Computed values

PBEsol on rescaled r2SCAN geometries (VASP) run on BAs (F-43m), Ga on B's site at the coherent twin boundary on (111), a rotation twin, charge 0, relative to its site in the bulk (remark: not checked against measurements) finished: site energy (1.1 Å from the fault's middle towards the anion face, in hexagonal stacking) = -0.091 eV, site energy (1.7 Å from the fault's middle towards the cation face, in cubic stacking) = -0.050 eV
PBEsol on rescaled r2SCAN geometries (VASP) run on cubic gallium(III) antimonide (F4̄3m, no. 216), Li interstitial at a (110) APB, charge state +1, relative to its most stable bulk site (remark: not checked against measurements) finished: site energy (1.1 Å from the fault's middle, beside 3 Ga and 1 Sb) = 0.015 eV, site energy (3.2 Å from the fault's middle, beside 4 Ga and 6 Sb) = -0.042 eV
GGA-PBEsol run on Ir (Fm-3m), solute Cu on the (111) surface, unreconstructed, with the B step (close-packed, with a triangular microfacet), on the vicinal (332) surface with terraces 12.5 Å wide, one Cu per 8.1 Å of step, relative to Cu in place of a top-layer Ir atom in the terrace's middle (remark: not checked against measurements) finished: site energy (in place of a step-edge Ir atom) = -0.51 eV, site energy (in place of a top-layer Ir atom at the step's foot) = 0.47 eV, site energy (attached to the step as an adatom, with the extra Ir atom at the bulk's energy) = -0.37 eV, site energy (as an adatom on the terrace, with the extra Ir atom at the bulk's energy) = 0.30 eV
r2SCAN (VASP) run on cubic carbon (Fd3̄m, no. 227), H in an interstitial site at the intrinsic (111) stacking fault, charge state +1, relative to its most stable bulk site (remark: not checked against measurements; a relaxation didn't converge) finished: site energy (0.1 Å from the fault's middle, beside 2 C) = -0.074 eV, site energy (1.0 Å from the fault's middle, beside 2 C) = -0.194 eV, site energy (1.9 Å from the fault's middle, beside 2 C) = -0.018 eV, site energy (3.1 Å from the fault's middle, beside 2 C) = 0.031 eV, site energy (4.4 Å from the fault's middle, beside 2 C) = 0.048 eV, site energy (4.6 Å from the fault's middle, beside 2 C) = 0.042 eV
PBEsol on rescaled r2SCAN geometries (VASP) run on cubic scandium trialuminide (Pm3̄m, no. 221), Ru substituting for Sc at the (111) antiphase boundary, with a 1/2[11̄0] translation across the fault, measured from the value at its bulk site (remark: not checked against measurements; the reference site may not be converged; a lower structure may be missing) finished: site energy (1.2 Å from the fault's middle, beside 11 Al and 1 Sc) = -0.922 eV, site energy (3.5 Å from the fault's middle, beside 12 Al) = -0.142 eV
GGA-PBEsol run on Cu (Fm-3m), solute Pb on the (111) surface, unreconstructed, with the B step (close-packed, with a triangular microfacet), on the vicinal (332) surface with terraces 11.7 Å wide, one Pb per 7.6 Å of step, relative to Pb in place of a top-layer Cu atom in the terrace's middle (remark: not checked against measurements; sensitive to the k-mesh) finished: site energy (in place of a step-edge Cu atom) = -0.37 eV, site energy (in place of a top-layer Cu atom at the step's foot) = 1.32 eV, site energy (attached to the step as an adatom, with the extra Cu atom at the bulk's energy) = -0.17 eV, site energy (as an adatom on the terrace, with the extra Cu atom at the bulk's energy) = 0.42 eV
PBEsol on rescaled r2SCAN geometries (VASP) run on hexagonal cadmium(II) selenide (P6₃mc, no. 186), Te_Se at the (0001) I2 stacking fault, net charge 0, measured from its energy on the bulk site (remark: not checked against measurements) finished: site energy (0.4 Å from the fault's middle towards the anion face, in cubic stacking) = -0.007 eV, site energy (3.1 Å from the fault's middle towards the cation face, in cubic stacking) = -0.006 eV
r2SCAN (VASP) run on hexagonal elemental silicon (P6₃/mmc, no. 194), O substituting for Si at the I3-type (T2) stacking fault on the (0001) plane, net charge 0, measured from its energy on the bulk site (remark: not checked against measurements) finished: site energy (1.2 Å from the fault's middle, in hexagonal stacking) = 0.044 eV, site energy (2.0 Å from the fault's middle, in cubic stacking) = 0.009 eV, site energy (4.3 Å from the fault's middle, in cubic stacking) = 0.014 eV, site energy (5.1 Å from the fault's middle, in hexagonal stacking) = 0.046 eV, site energy (13.8 Å from the fault's middle, in hexagonal stacking) = 0.000 eV
PBEsol on rescaled r2SCAN geometries (VASP) run on hexagonal carborundum (P6₃mc, no. 186), oxygen occupying the silicon site at a single Shockley fault with (3,1) stacking on the (0001) plane, 4H host, Zhdanov sequence running toward the Si-terminated surface, 0 charge state, energy zero at its bulk hexagonal site (remark: not checked against measurements) finished: site energy (0.9 Å from the fault's middle towards the anion face, in cubic stacking) = 0.011 eV, site energy (1.6 Å from the fault's middle towards the cation face, in hexagonal stacking) = -0.009 eV, site energy (4.1 Å from the fault's middle towards the cation face, in hexagonal stacking) = -0.020 eV
RPBE on rescaled r2SCAN geometries (VASP) run on cubic gold (Fm3̄m, no. 225), Ca replacing Au at the coherent twin interface with (111) twin plane, with respect to the same site in the bulk (remark: not checked against measurements) finished: site energy (0.0 Å from the fault's middle, in hexagonal stacking) = -0.026 eV, site energy (2.4 Å from the fault's middle, in cubic stacking) = -0.023 eV